Simulation summary

Crystal  Symmetry  System  Method  Remark  Result  observed
Ba2ZrSi2O8  #100  -  PBE  doubtful  hole mass (harmonic mean over directions) 3.146 m_e  -
Ca2TiNbO6  #123  -  PBE  doubtful  density of states within about 0.2 eV of the Fermi level 0.195 states/eV per atom  -
SnCd2SeTe2  #156  -  PET-OMat-S (machine-learned potential)  doubtful: it includes the strain energy of another functional's geometry  energy of formation -0.34 eV/atom  -
Zn2SnGeO6  R3  +1.5% biaxial strain in the (10-10) plane  AM05  -  calculated smallest direct gap 1.263 eV  -
8H-SiC  P63mc  +1% biaxial strain in the (0001) plane  GFN1-xTB (tight binding)  -  energy relative to the unstrained cell 3.405 meV/atom; mean in-plane stress, positive in tension 4.763 GPa  -
Zn3Ga2O6  #160  -  PBE  -  calculated smallest direct gap 0.879 eV  -
lanthanum lutetium oxide  #156  +1.5% biaxial strain in the (0001) plane, other dimensions held  PW91  -  energy relative to the unstrained cell 6.472 meV/atom; mean in-plane stress, positive in tension 4.819 GPa  -
Cs2Ni2Si2O7  #162  -  PBE+U  -  net moment 0.00 μB/atom  -
HfTiN2  #123  +3% biaxial strain in the (001) plane  LAK  doubtful  energy relative to the unstrained cell 33.21 meV/atom  -
MgZn3O4  #25  +1.6% uniaxial strain along [100], other dimensions held  PBE+U  -  energy relative to the unstrained cell 1.738 meV/atom; uniaxial stress, positive in tension 3.424 GPa  -
Gd2EuO3  Imm2  -  PBE  -  lattice constant a 3.831 Å; lattice constant b 11.48 Å; lattice constant c 5.419 Å; density 7.168 g/cm³; mean distance to the nearest neighbour 2.308 Å; shortest distance from Gd to its first shell of neighbours 2.276 Å  -
TaWS3Te  #156  -  PBE+D3(BJ)  -  lattice constant a 3.313 Å; lattice constant c 12.35 Å; density 8.328 g/cm³; mean distance to the nearest neighbour 2.492 Å  -
TaPI  #156  -  PBE+D3(BJ)  -  energy of formation -0.36 eV/atom  -
LiNi2SnF9  Cccm  -  r2SCAN  -  largest spin moment on one atom 1.760 μB  -
ZrPCl  #115  at 1 GPa  TPSS  -  calculated band gap 0.53 eV  -
Rh2AgCu3  Pm  -  MACE-MPA-0 (machine-learned potential)  -  volume 13.8 Å³/atom  -
NaCl-type cesium fluoride  -  +3% biaxial strain in the (001) plane  HSE06@PBE  -  calculated band gap 7.21 eV  unstrained CsF (Fm-3m): band gap = 9.8 eV (single crystal, direct)
CaCuOS  #47  -  PBE+U  -  mean Fermi velocity 5.534 10⁵ m/s  -
RuCoNi  #156  +3% biaxial strain in the (0001) plane  PET-OMat-S (machine-learned potential)  -  energy relative to the unstrained cell 29.63 meV/atom; mean in-plane stress, positive in tension 12.35 GPa  -
HfPtS2Te2  #8  -  PBEsol  -  density 8.132 g/cm³; mean distance to the nearest neighbour 2.505 Å; lattice constant a 12.18 Å; lattice constant b 7.661 Å; lattice constant c 7.461 Å; β of the conventional cell 125.6 °  -
K4Ga4SSe7  #156  -  PBE+D3(BJ)  -  energy of formation -0.13 eV/atom  -
BaSrV2O6  #123  -  PET-OMat-S (machine-learned potential)  -  bulk modulus 158 GPa  -
fluorite-type lutetium dihydride  #225  -  r2SCAN  -  density of states within about 0.2 eV of the Fermi level 0.181 states/eV per atom; mean Fermi velocity 7.693 10⁵ m/s  -
GaNbO2Se2  #65  -  CHGNet 0.3.0 (machine-learned potential)  -  lowest optical phonon at the zone centre (negative if imaginary) -167.9 cm⁻¹  -